DFT results

[optB88-vdW//rev-vdW-DF2] CHC(C)CHO adsorbed on Ir(100) (remark: the same calculation in rev-vdW-DF2 missed its lab check): reaction energy to form it from the gases CH4, H2O and H2 = 4.89 eV
[RPBE//rev-vdW-DF2] Al(N(CH3)2)Cp adsorbed on Al/Cu-terminated η2-CuAl(001) (axes b < c < a) (remark: the same calculation in rev-vdW-DF2 missed its lab check): ΔEf [Al(s), CH4(g), NH3(g), H2(g) reference] = 8.01 eV